formula  space group  case  method  remark  result  observed
sinoite (disilicon dinitride oxide)  -  H(i) center, charge 0, spin 1/2, about Cs symmetry, nucleus: Si with 1 O at 1.62 Å and 3 N at 1.72 to 1.73 Å, 2.87 Å from the atom with the most spin, mean of 2 alike  r²SCAN on HSE06 geometries  this charge is never the stable one  Voronoi spin population of the atom -0.001 electrons  -
amorphous Ga2O3  -  Ga atom (neighbours O at 1.82, 1.89, 1.95, 2.04 and 2.04 Å; nearest metal Ga at 3.11 Å; 2.0 Å from the defect) at an O vacancy (charge +2; the missing O was bonded to 3 Ga; nearest metals Ga at 1.7 Å, Ga at 2.0 Å, Ga at 2.0 Å, Ga at 3.0 Å and Ga at 3.5 Å)  HSE06 on r²SCAN geometries  such values missed their lab check; a learned potential made the glass; includes a lasting rearrangement of the glass; the sign means little, as η is near 1  nuclear quadrupole coupling constant C_Q of ⁷¹Ga -9.9 MHz; quadrupolar asymmetry 0.97  -
bare Co(0001)  -  reaction Ru(EtCp)2 → Ru(EtCp)* + EtCp* (Ru(EtCp)2 = bis(ethylcyclopentadienyl)ruthenium) at a full inhibitor layer of aniline (bound by aniline → C6H6N* + ½ H2; 2.0 per nm²), less one molecule per cell,, 1.47 nm² cell  r²SCAN+rVV10  not checked against measurements; from a constrained structure, not a true saddle; the top may be a constrained point on the way into the layer  apparent activation energy relative to the separated reactants -0.42 eV; activation barrier from the adsorbed state 0.82 eV; ΔETS, inhibited minus uninhibited surface, each at its best site 0.19 eV  -
low-density a-InGaZnO4 (ρ = 4.75 g/cm³)  -  Ga atom (bonded to 4 O at 1.81 to 1.89 Å) (the 2nd highest in coupling of 4 such), defect-free, quenched sample 8  r²SCAN with semicore states  such values missed their lab check; a learned potential made the glass  nuclear quadrupole coupling constant C_Q of ⁷¹Ga 14.9 MHz  -
gas-phase dissociation Bi(vinyl)⁻ → Bi⁻ + C2H3  -  -  ωB97M-V//ωB97X-D3(BJ)  not checked against measurements  fragmentation energy at 0 K 2.23 eV  -
non-crystalline In-Ga oxide of metal composition In:Ga = 1:5  -  Ga atom (bonded to 4 O; 3.86 Å from the defect) at interstitial H (charge +1; as a hydroxyl; nearest metals In at 2.4 Å, Ga at 2.5 Å, In at 2.6 Å, Ga at 3.0 Å and Ga at 3.4 Å)  r2SCAN  not checked against measurements; a learned potential made the glass; without the cell's charged background, about 0.2 eV higher per unit of positive charge; with the core hole its sign may differ  initial-state Ga 1s binding energy relative to the average for gallium in the defect-free film 0.08 eV; defect-induced initial-state shift in the Ga 1s binding energy of the same atom -0.03 eV  -
isolated neutral Co–Sn diatomic system  -  lowest electronic state found, relative to the separate atoms  scalar-relativistic CCSD(T)  not checked against measurements  pair potential V(r) at r = 0.7 Å 631.8 eV; pair potential V(r) at r = 0.8 Å 386.3 eV; pair potential V(r) at r = 0.9 Å 245.7 eV; pair potential V(r) at r = 1 Å 157.4 eV; pair potential V(r) at r = 1.1 Å 100.4 eV; pair potential V(r) at r = 1.3 Å 40.51 eV  -
Σ9(5 5 11)/(1 1 13)[1-10] asymmetric tilt grain boundary of fcc aluminum  -  -  RPBE  the same calculation in r2SCAN missed its lab check; may depend on the cell's size  grain boundary formation energy 0.384 J m-2  -
aqueous oxidation of the Si-Si bond of SiH(OH)-SiH2 in the ring SiH(OH)(SiH2)4 (a cluster model of amorphous silicon) by H2O2  -  3 further explicit waters, etchant at 1 mol/L, an alternative to the lowest path found, multistep oxidation  ωB97M-V/SMD//B3LYP-D4  this method missed its lab check  ΔG‡(25 °C, largest rise from reactants or any earlier minimum) 87.1 kJ/mol  -
the reaction HCOO* → HCO* + O* on Mo(111)  -  -  harmonic transition-state theory on RPBE//rev-vdW-DF2  -  log10 of the forward rate coefficient in s⁻¹ at 200 °C 4.7; log10 of the forward rate coefficient in s⁻¹ at 300 °C 6.2; log10 of the forward rate coefficient in s⁻¹ at 400 °C 7.2; log10 of the reverse rate coefficient in s⁻¹ per surface site at 300 °C, for unit coverages of the reacting species 4.8  -
gaseous Fe(CO)4(PH3)  -  name: tetracarbonyl(phosphine)iron  binary-encounter-Bethe (BEB) theory on Hartree-Fock orbitals with an ωB97M-V threshold  not checked against measurements; its ionization threshold is unsure; Hartree-Fock's electronic state may differ from DFT's  total ionization cross section at an incident electron energy of 8 eV 0.0490 Å²; total ionization cross section at an incident electron energy of 10 eV 0.459 Å²; total ionization cross section at an incident electron energy of 12 eV 0.848 Å²; total ionization cross section at an incident electron energy of 15 eV 1.63 Å²; total ionization cross section at an incident electron energy of 20 eV 4.09 Å²; total ionization cross section at an incident electron energy of 30 eV 9.50 Å²  -
a-Hf2Si2O5N2  -  reaction Si-N + H2O → Si-OH + H-N of one molecule with one Si-N bond, lowest found in a search over such bonds  rev-vdW-DF2 on r²SCAN+rVV10 geometries  the same calculation in r2SCAN+rVV10 missed its lab check on reaction energies; a learned potential made the glass; the search is unsure in glasses with a metal  E(product) − E(empty glass) − E(free molecule) -2.06 eV  -
elemental silicon (Si)  -  H(i) center, net spin 1 μB at charge 0 and 0 μB at charge -1, in a metastable form at charge 0  r2SCAN  one charge is never the lowest (negative U); this method missed its lab check  (0/1-) CTL above the VBM 0.29 eV; (0/1-) CTL below the CBM 0.48 eV  Si (Fd-3m): defect level above the valence band = 0.48 eV (for H, acceptor level (0/-), interstitial atomic hydrogen), defect level below the conduction band = 0.65 eV (for H, acceptor level, H at bond-centre (0) to tetrahedral interstitial (-), proton-implanted)
α-cristobalite SiO2(101) with 4.9 single silanols per nm²  -  surface O atom (bonded to H and Si, and to Al of the adsorbate; donating an H bond to O; 0.1 Å below the adsorbate-free surface's top heavy atom) beside intact adsorbed AlCl3, coverage 0.61 per nm²  PBEsol ΔSCF on r²SCAN+rVV10 geometries  its lab check passed, but had no case like this  O 1s XPS peak position on a binding-energy scale zeroed at the adsorbate-free surface's vacuum level and calibrated with one measured line 539.88 eV; O 1s BE shift from the substrate signal 1.94 eV  -
NbAu2  P6/mmm  r2SCAN structure  r²SCAN+SOC  the lattice has imaginary phonons at 295 K in one or more functionals  ballistic-limit conductance per cross-sectional area, current crossing the (0001) plane 0.613 ×10¹⁵ S/m²; ballistic-limit conductance per cross-sectional area, current crossing the (10-10) plane 0.247 ×10¹⁵ S/m²; ballistic-limit conductance per cross-sectional area, current crossing the (11-20) plane 0.255 ×10¹⁵ S/m²; ballistic-limit conductance per cross-sectional area, current crossing the (10-11) plane 0.555 ×10¹⁵ S/m²  -
indium(III) phosphide (InP)  -  vacancy on the P sublattice, charge +1, no free-carrier scattering, 1e20 defects/cm³, 300 K, relaxation-time approximation  r²SCAN + T-matrix and Boltzmann transport  this method missed its lab check on dopants that give free carriers; the defect's scattering is probably a little low; a lower structure may have been missed; this charge state may not be the stable one  ν at 50% cumulative κL 0.74 THz; phonon mean-free-path threshold below which 50% of heat conduction occurs 390 nm  -
COH* → OH* + C* on the Ni-terminated δ-Ni2Si(100) surface (b < a < c)  -  -  r²SCAN+rVV10//rev-vdW-DF2  the same calculation in rev-vdW-DF2 missed its lab check  energy barrier for the surface reaction from the adsorbed initial state 1.06 eV  -
a 6-atom W cluster on fluorinated α-Al2O3(0001), with 15.3 bridging F per nm²  -  -  r²SCAN+rVV10  this method missed its lab check; reactions weren't searched for, so a lower one may exist  energy of the surface-bond-breaking configuration relative to the lowest-energy intact configuration -0.93 eV  -
CH3C(CH3)O* dissociation to CH3CCH3* + O* on the TiN(100) surface exposing both N and Ti  -  -  harmonic transition-state theory on optB88-vdW//rev-vdW-DF2  the same calculation in rev-vdW-DF2 missed its lab check on barriers  log10 of the forward rate coefficient in s⁻¹ at 200 °C 6.2; log10 of the forward rate coefficient in s⁻¹ at 300 °C 7.5; log10 of the forward rate coefficient in s⁻¹ at 400 °C 8.4; log10 of the reverse rate coefficient in s⁻¹ per surface site at 300 °C, for unit coverages of the reacting species 11.6; log10 of the probability of reaction per surface impingement from the gas at 300 °C -1.3  -
amorphous HfO2 with 6.7 OH per nm²  -  reaction O-H* + Ru(tmm)(CO)3 → O-Ru(CO)3(tmm·H)* (Ru(tmm)(CO)3 = tricarbonyl(trimethylenemethane)ruthenium) at a full inhibitor layer of butylphosphonic acid (bound by BuPO3H2 + OH* → PC4H10O3* + H2O; 3.3 per nm²), 1.19 nm² cell, gas at 10 Pa  transition-state theory on ωB97M-V//r²SCAN+rVV10  not checked against measurements; a higher saddle may lie on the way; from a constrained structure, not a true saddle; one patch of a glass that a learned potential made; with estimated vibrations  decadic logarithm of the rate coefficient in s⁻¹ for reaction out of the adsorbed state at 250 °C -14.2  -
an isolated pair of neutral Ti and Y atoms  -  lowest electronic state found, head-on collision, by centre-of-mass energy  scalar-relativistic ωB97M-V  not checked against measurements  distance of closest approach r0 at E = 1000 eV 0.570 Å; distance of closest approach r0 at E = 3000 eV 0.3914 Å  -
aqueous cleavage of the Si-O bond of Si(OH)3-OAl(OH)3⁻ (a cluster model of a silicate of Al) by HF with H3O⁺  -  3 further explicit waters, etchant at 1 mol/L, its parts already together, associative path  r²SCAN-D4/SMD//B3LYP-D4  this method missed its lab check; includes the metal's uptake of water; the metal may hold too few waters; forms with a further bridge, which can be much lower, were left out  Gibbs free energy change from the separated reactants to the fourth intermediate (an adduct) at 25 °C -20.7 kJ/mol; Gibbs energy change from the separated reactants to the fifth transition state (Si–O bond rupture) at 25 °C -12.3 kJ/mol; Gibbs energy ΔG of the post-reactive complex relative to the reactants at infinite separation (25 °C) -36.4 kJ/mol  -
gaseous WH3⁺  -  quintet, rearranged, cation of: tungsten trihydride  PBE0-D3(BJ)//ωB97X-D3(BJ)  a ground state's spin is unsure  electronic energy difference (triplet minus quintet) 0.25 eV  -
gas-phase reaction MoOF4 + SiH(OSiH3)3 → MoH(O)F3 + SiF(OSiH3)3  -  second reactant: a molecular model of a hydride; surface modeled: silica  ωB97M-V//ωB97X-D3(BJ)  not checked against measurements  enthalpy of reaction at 298 K -49.0 kJ/mol; free enthalpy of reaction ΔrG at 100 °C and 1 bar -55.2 kJ/mol; free enthalpy of reaction ΔrG at 200 °C and 1 bar -56.9 kJ/mol; free enthalpy of reaction ΔrG at 300 °C and 1 bar -58.6 kJ/mol; free enthalpy of reaction ΔrG at 400 °C and 1 bar -60.2 kJ/mol  -